Simulation summary

With DFT-r2SCAN, we obtain for Mg at the (11-24)[1-100] symmetric tilt grain boundary in hcp Ru (substituting for Ru, 1.55 solute atoms per nm²) a shortest Mg-Ru contact of 2.79 Å, a Bader partial charge on the Mg solute of 1.59 e and an expansion normal to the boundary relative to the clean boundary of 0.05 Å.